[PBEsol ΔSCF on r2SCAN+rVV10 geometries] bare RuAl (110) substrate, O atom (bonded to C and Ti) of intact adsorbed Ti(OMe)4, surface coverage 1.00 nm⁻² (remark: its lab check passed, but had no case like this): core-level O 1s binding energy (from the Fermi level, calibrated to one measured line) = 531.06 eV
[ωB97M-V/C-PCM//B3LYP-D4 with no outer waters and a literature proton hydration energy] [Pd(OH)₂(H₂O)₄]2+ = [Pd(OH)₃(H₂O)₃]+ + H+ (aqueous) (remark: the same calculation in ωB97M-V/SMD missed its lab check): pKa at 25 °C = -16.4
[transition-state theory on r2SCAN+rVV10] clean W(110) surface, reaction HfCp(NMe2)3 → C11H22HfN3* + H* (by C-H scission; HfCp(NMe2)3 = (cyclopentadienyl)tris(dimethylamido)hafnium) at a full inhibitor layer of pyrrole (bound by pyrrole → C4H4N* + ½ H2; 4.7 per nm²), 1.48 nm² surface unit cell, gas-phase pressure of 10 Pa (remark: not checked against measurements; a product has no bond to the surface, and might desorb; assumes that the H is carried off; with estimated vibrations): log10 of the net rate per site in s⁻¹, ignoring competing reactions (150 °C) = -16.2, log10 of the net rate per site in s⁻¹, ignoring competing reactions (250 °C) = -14.5, log10 of the net rate per site in s⁻¹, ignoring competing reactions (350 °C) = -13.3
[HSE06 (relaxed in HSE06)] interstitial O₂ in a-InGaZnO with In:Ga:Zn = 1:3:2, adjacent to a void, where the charge 0 state is a triplet O₂ molecule with no metal bound to either O (remark: a learned potential made the glass; not checked against measurements, and a related check on crystals missed; one site in one model): transition level below conduction band (0/-2) = 0.53 eV, transition level below conduction band (0/-1) = 0.69 eV, transition level below conduction band (-1/-2) = 0.38 eV
[PBEsol on HSE06 geometries] low quartz (silica), Cu dopant on a Si site (Cu_Si), charge -1, spin 1, about C2 symmetry, nucleus: Si with 4 O at 1.60 to 1.62 Å, 5.91 Å from the atom with the most spin, mean of 2 alike (remark: the isotropic part lacks core polarization): isotropic ²⁹Si hyperfine coupling a = -0.98 MHz, axial ²⁹Si hyperfine coupling b (A∥ = a + 2b) = -0.17 MHz
[ωB97M-V/SMD//B3LYP-D4] Si-N bond scission by aqueous H₃PO₄ in Si(NH₂)₂(OH)-NHSiH₃ (a model cluster for Si3N4), associative pathway, 3 additional explicit waters, etchant concentration 1 mol/L (remark: this method missed its lab check; probably overstates the barrier, as another protonated group would leave first; ωB97M-V's Si-N barriers are far below those from measured etch rates): Gibbs energy barrier at 25 °C (largest rise from the reactants or any minimum reached first, even off the path) = 55.7 kJ/mol, log10 of the Eyring rate per bond in s⁻¹ (25 °C, 1 mol/L of etchant) = 3.0
[DFT-r2SCAN] amorphous In-Ga-Zn oxide (In:Ga:Zn = 1:4:1), Ga atom (neighbours O at 1.85, 1.86 and 1.88 Å; nearest metal Ga at 2.92 Å; 1.64 Å from the defect) with the most spin in its sphere at an O vacancy (charge +1; the missing O was bonded to 3 Ga; nearest metals Ga at 1.6 Å, Ga at 1.8 Å, Ga at 2.4 Å, Ga at 3.6 Å and Ga at 3.7 Å) (remark: a learned potential made the glass; this form is never the stable one in HSE06): net s spin on the atom (in its PAW sphere) = 0.070 electrons, net p spin on the atom (in its PAW sphere) = 0.089 electrons, net d spin on the atom (in its PAW sphere) = 0.012 electrons
[r2SCAN + Kubo-Greenwood on PBEsol geometries] zirconium trialuminide (I4/mmm, no. 139), Al randomly substituted for Zr, Al3Zr-type structure, defects on 23% of Zr positions, 5.8 per 100 lattice sites overall, static atoms, direction-averaged (remark: not checked against measurements): residual resistivity = 103 μΩ cm, residual resistivity per defect concentration = 18 μΩ cm per % of sites
[ωB97X-D3(BJ)] intermediate species in the vapor-phase ligand exchange of MoF₆ with BCl₃ producing MoClF₅ and BCl₂F, singlet state, old and new bonds both present: B-F distance (bond that the reaction forms) = 1.45 Å, B-F Mayer bond order (bond that the reaction forms) = 0.77
[binary-encounter-Bethe (BEB) theory on Hartree-Fock orbitals with an ωB97M-V threshold] gaseous Ga(OMe), name: methoxogallium (remark: not checked against measurements): electron-impact ionization rate coefficient (Maxwellian electrons, kT = 2 eV) = 2.6e-16 m³/s, electron-impact ionization rate coefficient (Maxwellian electrons, kT = 3 eV) = 1.9e-15 m³/s, electron-impact ionization rate coefficient (Maxwellian electrons, kT = 5 eV) = 1.1e-14 m³/s, electron-impact ionization rate coefficient (Maxwellian electrons, kT = 10 eV) = 5.3e-14 m³/s
[B2GP-PLYP-D3(BJ)//ωB97X-D3(BJ)] the gas-phase ion-pair formation e⁻ + HfCl3(Me-amd) → HfCl3⁺ + Me-amd⁻ + e⁻, Me-amd: N,N'-dimethylacetamidinato (remark: not checked against measurements): thermochemical threshold energy at 0 K = 11.42 eV
[ωB97X-D3(BJ)] gaseous Cu(NEt2), name: (diethylamido)copper: Cu-N distance = 1.835 Å
[r2SCAN+rVV10] P21/c Hf₀.₅Zr₀.₅O₂ co-doped with 3.12% La and 3.12% Sc on the cation sublattice, charge-compensated by vacancies on 1.56% of O sites, zero pressure, one Hf₁₅Zr₁₅LaScO₆₃ SQS (remark: not checked against measurements): calculated band gap (counting any defect levels) = 3.99 eV
[harmonic transition-state theory on r2SCAN+rVV10//rev-vdW-DF2] reaction Mo(CH3C(O)CC(CH3)O)(acac)2* → Mo(acac)2* + CH3C(O)CC(CH3)O* on Mo(110), acac: acetylacetonate (remark: the same calculation in rev-vdW-DF2 missed its lab check on barriers): log10 of the forward rate constant in s⁻¹ (200 °C) = 6.3, log10 of the forward rate constant in s⁻¹ (300 °C) = 7.6, log10 of the forward rate constant in s⁻¹ (400 °C) = 8.4, log10 of the backward rate constant in s⁻¹ (300 °C, per site at unit coverages) = -5.5
[PBEsol + Landauer transport] interstitial oxygen at an asymmetric 77° grain boundary in hexagonal close-packed ruthenium, boundary planes (9 5̄ 4̄ 3̄)/(3̄ 8 5̄ 7̄), number 1 of 116 candidate sites, most stable first, ranked by a machine-learned force field, solute areal density 1.09 nm⁻² (remark: the same calculation in r2SCAN missed its lab check on pure metals' clean boundaries): specific resistance added to the clean boundary's = 0.036 fΩ m², specific resistance = 0.742 fΩ m², mean electron reflection probability (incident from the (9 -5 -4 -3) grain) = 52.3 %, mean electron reflection probability (incident from the (-3 8 -5 -7) grain) = 55.8 %, Landauer conductance per area = 0.7280 ×10¹⁵ S/m²
[B2GP-PLYP-D3(BJ)//ωB97X-D3(BJ)] gas-phase ion-pair formation e⁻ + SnH2Me2 → SnHMe2⁺ + H⁻ + e⁻ (remark: not checked against measurements): thermochemical threshold energy at 0 K = 9.29 eV